* SiO₂ on the polar planes of GaN, Si atom (bonded to 3 O at 1.56 to 1.63 Å and 1 N at 1.78 Å; 4.2 Å from the defect's centre; 1.0 Å into the amorphous SiO2 from the interface at the N face (000-1) of GaN) at interstitial H (charge -1; 3.7 Å into the amorphous SiO2 from the interface at the N face (000-1) of GaN) in a stack: PBEsol ΔSCF on HSE06 geometries (remark: atoms' shifts narrowly missed their lab check; one small model of the interface; the frozen core made Si's shifts 12% too large in test molecules) Si 2p CLS vs. mean BE inside defect-free a-SiO₂ -1.24 eV, initial-state contribution to the Si 2p core-level shift relative to the mean line position inside defect-free amorphous SiO₂ -0.69 eV, final-state contribution to the Si 2p core-level shift relative to the mean line inside defect-free amorphous SiO₂ -0.55 eV
* C (Fd-3m), Si on C's site next to a vacancy of C, charge -2, atom: Si with 6 C at 1.95 to 1.96 Å, part of the defect: r2SCAN ΔSCF (remark: such values missed their lab check; the frozen core may make Si's shifts 10 to 20% too large) Si 2p BE shift referenced to the silicon-on-carbon defect with charge 0 -1.88 eV, initial-state Si 2p binding-energy shift with respect to the Si_C defect with charge 0 -1.56 eV, Si 2p XPS shift due to final-state effects (referenced to silicon substituting for carbon in the 0 charge state) -0.32 eV
* SiO2 on Si(110), Si atom (bonded to 4 O at 1.59 to 1.62 Å; 3.4 Å from the defect's centre; 2.4 Å into the amorphous SiO2 from the interface) at interstitial H (charge -1; 0.1 Å into the Si from the interface) in a stack: PBEsol ΔSCF on HSE06 geometries (remark: atoms' shifts narrowly missed their lab check; one small model of the interface; the frozen core made Si's shifts 12% too large in test molecules) EB(Si 2p, with defect) − EB(Si 2p, same atom without defect) -0.74 eV, Si 2p initial-state shift referenced to the same atom without the defect -0.71 eV, Si 2p chemical shift due to final-state effects, relative to the same atom in the defect-free system -0.03 eV
* TiN(001)–amorphous SiO₂–TiN(001) junction with O added at an areal density of 1.7 nm⁻², Si atom (bonded to 5 O at 1.71 to 1.90 Å and 1 N at 1.98 Å; bonded to the added O; 2.1 Å into the amorphous SiO2 from the electrode's outer plane) at interstitial O (2.0 Å into the amorphous SiO2 from the electrode's outer plane) in a stack: LAK ΔSCF on r2SCAN geometries (remark: atoms' shifts narrowly missed their lab check; one small model of the interface; the shift's zero is unsure by a few tenths of an eV; the frozen core made Si's shifts 12% too large in test molecules) shift in the silicon 2p core-electron binding energy from its mean between 3 and 5.5 Å from the metal in defect-free amorphous SiO₂ -0.72 eV
* HfO₂ on SiO₂ (both amorphous), Si atom (bonded to 1 H at 1.59 Å and 4 O at 1.64 to 1.81 Å; bonded to the added H; 2.4 Å into the amorphous SiO2 from the interface) at interstitial H (charge -1; 0.9 Å into the amorphous SiO2 from the interface) in a stack: HSE06 ΔSCF (remark: atoms' shifts narrowly missed their lab check; one small model of the interface; the frozen core made Si's shifts 12% too large in test molecules; not converged with the cell's size) Si 2p CLS vs. mean BE inside defect-free a-SiO₂ -0.36 eV
* SiO₂ film on Si₃N₄, Si atom (bonded to 1 O at 1.59 Å and 3 N at 1.67 to 1.93 Å; 0.0 Å from the defect's centre; 1.9 Å into the amorphous Si3N4 from the interface) at a Si dangling bond (backed by two N and one O) (charge +1; 1.9 Å into the amorphous Si3N4 from the interface) in a stack: r2SCAN ΔSCF on HSE06 geometries (remark: atoms' shifts narrowly missed their lab check; one small model of the interface; the frozen core made Si's shifts 12% too large in test molecules) Si 2p CLS vs. mean BE inside defect-free a-Si₃N₄ 1.47 eV
* Al₂O₃ on SiO₂ (both amorphous), Si atom (bonded to 1 H at 1.47 Å and 3 O at 1.59 to 1.69 Å; bonded to the added H; 0.1 Å into the amorphous Al2O3 from the interface) at an O vacancy with added H (charge +1; 0.3 Å into the amorphous Al2O3 from the interface) in a stack: PBEsol ΔSCF on HSE06 geometries (remark: atoms' shifts narrowly missed their lab check; one small model of the interface; includes a wider rearrangement of the stack; the frozen core made Si's shifts 12% too large in test molecules) EB(Si 2p, with defect) − EB(Si 2p, same atom without defect) 0.59 eV, Si 2p initial-state shift referenced to the same atom without the defect 0.67 eV, Si 2p chemical shift due to final-state effects, relative to the same atom in the defect-free system -0.08 eV
* zinc-blende SiGe, pair made of fluorine in an interstitial position and a tin substitutional on germanium (Fᵢ–Sn_{Ge}), an ordered alloy, charge -1, atom: Si with 1 F at 1.80 Å, 3 Ge at 2.40 Å and 1 Sn at 2.63 Å, 1.8 Å from the defect: r2SCAN ΔSCF (remark: such values missed their lab check; one k-point can split like atoms by about 0.3 eV; the frozen core may make Si's shifts 10 to 20% too large) ΔEB(Si 2p) relative to the perfect crystal -0.01 eV, initial-state term of ΔEB(Si 2p) (defective minus perfect crystal) -0.08 eV, core-hole screening component of the silicon 2p XPS chemical shift vs. the defect-free crystal 0.07 eV